Calculated properties

DFT (r2SCAN) run on rhombohedral Sr₄IrO₆ [R3̄c], (134̄1) face (remark: may be polar) finished: surface energy = 1.14 J/m²
r²SCAN+rVV10 run on orthorhombic GaSbS₃ [Cmc2₁], (021) face (remark: perhaps lowered by a distortion) finished: surface energy = 0.24 J/m²